Simulation summary

| Compound | Symmetry | System | Theory | Remark | Result |
|---|---|---|---|---|---|
| CoMnRhZn | F4̄3m | - | r2SCAN + spin-orbit coupling | - | MAE per unit volume 1.22 MJ/m³; magnetic anisotropy energy (MAE) 0.20 meV per magnetic atom |
| GaO₃PS | P1 | T = 600 K | DFT-r2SCAN | - | κL along a 3.5 W/(m K); lattice thermal conductivity along [010] 4.0 W/(m K); lattice thermal conductivity κl in the c direction 4.7 W/(m K) |
| Ir₂Y₅Zn | I4/mcm | - | DFT-r2SCAN | - | Ir-site Vzz -15.4 ×10²¹ V/m²; asymmetry parameter of the electric field gradient at Ir 0.21; Ir quadrupolar coupling magnitude 304 MHz; position of the highest-frequency peak in the iridium NQR spectrum 153 MHz |
| Cu₃Ir₂Ti₄ | P3̄m1 | 193Ir Mössbauer parameters | DFT-r2SCAN | - | quadrupole splitting (QS) at the Ir site 0.96 mm/s; Ir-site Vzz 6.24 ×10²¹ V/m²; asymmetry parameter of the electric field gradient at Ir 0.07 |
| LaMn₂O₁₂Sr₃Ti₂ | R3̄m | - | r2SCAN + spin-orbit coupling | - | Mn orbital moment for magnetization along [0.50 1 −0.13] -0.018 μ_B; m_orb(Mn) for M ∥ a -0.009 μ_B |
| O₃SrTi | R3̄c | titanium-on-strontium antisite defect, at the defect's most favorable μ limit | r2SCAN with HSE06 band edges | further charges may be stable; By its imaginary polar vibration the perfect crystal would distort at 0 K, and these numbers are for the undistorted form | defect formation energy at mid-gap -1.29 eV |
| O₄SSr | P6₄22 | T = 300 K | DFT-r2SCAN | - | lattice contribution to the thermal conductivity along a within one grain of size 100 nm 1.7 W/(m K); single-grain lattice thermal conductivity κl (b axis, 100 nm grain) 1.7 W/(m K); lattice contribution to the thermal conductivity along c within one grain of size 100 nm 3.6 W/(m K) |
| Co₆Nb₇ mu phase | - | - | r2SCAN + spin-orbit coupling | - | Co orbital magnetic moment (spin quantization axis along [211]) 0.060 μ_B |
| GaInO₄Zn | R3m | tungsten substitutional on indium, at the defect's most favorable μ limit | r2SCAN with HSE06 band edges | further charges may be stable | formation energy (charge +3, Fermi level at VBM) -6.11 eV; formation energy (charge +2, Fermi level at VBM) -4.04 eV; formation energy (charge +1, Fermi level at VBM) -1.30 eV |
| MgNi₁₄Ta | P4/mmm | - | r2SCAN + spin-orbit coupling | - | MAE per unit volume 0.47 MJ/m³; magnetic anisotropy energy (MAE) 0.044 meV per magnetic atom; magnetocrystalline anisotropy field μ₀H_A 2.5 T; hardness parameter κ 1.64; upper bound on (BH)_max 44 kJ/m³ |
| rhombohedral Sb₂TeSe₂ (0001)/rhombohedral NaErS₂ (0001) interface | - | - | r2SCAN+rVV10 with HSE06 band edges | 4f levels left out; this method missed its lab check | valence band offset (Sb₂TeSe₂ relative to NaErS₂) -0.35 eV |
| Ba(OH)Br·2H2O | P4/nmm | holes | HSE06 + spin-orbit coupling | - | S at carrier concentration 1e+18 cm⁻³ and T = 900 K 790 μV/K; S at carrier concentration 1e+19 cm⁻³ and T = 900 K 592 μV/K; S at carrier concentration 1e+20 cm⁻³ and T = 900 K 394 μV/K; S at carrier concentration 1e+21 cm⁻³ and T = 900 K 197 μV/K |
| MoSeS on BiTeCl | - | - | r2SCAN+rVV10 with HSE06 band edges | - | conduction band offset (MoSeS relative to BiTeCl) 1.448 eV |
| CaIrGe2 | Cmcm | - | DFT-r2SCAN | - | Ir quadrupolar coupling magnitude 198 MHz; position of the highest-frequency peak in the iridium NQR spectrum 109 MHz |
| hexagonal Ge2Sb2Te5 | P-3m1 | holes | r2SCAN + spin-orbit coupling | The undoped crystal's own electrons and holes change the coefficient by 10 μV/K or more up to 10¹⁹ per cm³ at 300 K, up to 10²⁰ at 600 K and up to 10²⁰ at 900 K, and the second set's often at heavier doping and lower temperature too. Those values, of which some even have their sign reversed, hang on the gap, and on giving electrons and holes the same relaxation time. r2SCAN usually makes a gap too narrow | S at carrier concentration 1e+21 cm⁻³ and T = 300 K 13 μV/K |
| CePt₂Y | Amm2 | - | DFT-r2SCAN | - | mean Bader basin volume V_Bader of Ce 19.9 Å3; mean Bader basin volume V_Bader of Y 15.3 Å3; mean Bader basin volume V_Bader of Pt 28.3 Å3 |